Simulation summary

a-C:H with 36 at.% H (modeled as C96H54), reaction C=C + HCl → C(Cl)-CH of one molecule with one C=C bond, at one 1.37 Å bond picked for a low product, with the attacked C bonded to 1 H and 2 C, and the double bond's other C to 3 C at angles of 108° and 127° to the bond / PBE0-D3(BJ) on r²SCAN+rVV10 geometries (remark: the glass is a bond-switching model; the highest of 2 saddles) / calculated transition-state band gap at Γ: 3.60 eV
biaxially strained H-passivated Si(001)-2×1 (ε = −3.0%), neutral Al atom on Si's site, 2.22 nm² cell / r²SCAN+rVV10 / Hirshfeld charge of the Al atom (in the sixth atomic layer): 0.05 e / Hirshfeld charge of the Al atom (in the ninth atomic layer): 0.05 e / Hirshfeld charge of the Al atom (in the top atomic layer, without that site's H): 0.20 e
product adduct in the gas-phase ligand-exchange reaction of RuCl4 with Zn(C2H5)2 to give Ru(C2H5)Cl3 and Zn(C2H5)Cl, singlet / r²SCAN-D4//ωB97X-D3(BJ) (remark: not checked against measurements; a ground state's spin is unsure) / ΔH_298 with respect to the isolated reactants: -215.4 kJ mol⁻¹
otherwise H-covered 4H-SiC(11-20), reaction CH3Cl(g) → CH3* + Cl* (dissociative adsorption; CH3 goes to the C atom and Cl to the Si atom) at two bonded surface atoms (bare Si and bare C), 1.07 nm² cell / HSE06-D3(BJ)//r²SCAN+rVV10 (remark: r2SCAN+rVV10 missed its lab check on barriers; its electronic state is in doubt) / activation energy Ea measured from the adsorbed state: 0.98 eV / relative energy of the TS (separated reactants = 0): 0.19 eV / Ea,rev: 3.94 eV